## orthorhombic As2BGa2P (space group Imm2)
RPA@r2SCAN results
energy of formation: -0.3 eV per atom

## tetragonal Ca2In9La (space group I4/mmm)
optB88-vdW results
remark: doubtful: it includes the strain energy of another functional's geometry
energy of formation: -0.4 eV per atom

## monoclinic CaO9Sr2Zr3 (space group Pm)
r2SCAN+D3(BJ) results
remark: doubtful: it includes the strain energy of another functional's geometry
energy of formation: -3.6 eV per atom

## hexagonal Al2Ga6Sc (space group P6/mmm)
SevenNet-0 (machine-learned potential) results
energy of formation: -0.2 eV per atom